rhombohedral Sb, (101̄1) surface plane, 7.2-Å-thick slab
functional: optB86b-vdW
remark: doubtful: it includes the strain energy of another functional's geometry
surface formation energy: 0.46 J/m²

SnTiO₄ (I4̄m2, #119), (100) surface plane, 7.7-Å-thick slab
functional: HSE03
conduction band minimum below the vacuum level: 4.03 eV

MoSi₂C₃ (P3m1, #156), neutral molybdenum-site vacancy (V_Mo) (site 1 of 2), 48-atom cell, chemical potentials of the pure elements
functional: PBE
E_f: 3.40 eV

Al₃GaIn₂P₃N₃ (Cm, #8)
functional: PBEsol
remark: doubtful: it includes the strain energy of another functional's geometry
In₂GaAl₃N₆–In₂GaAl₃P₆ mixing energy (P31m endmembers as reference): 82.58 meV atom⁻¹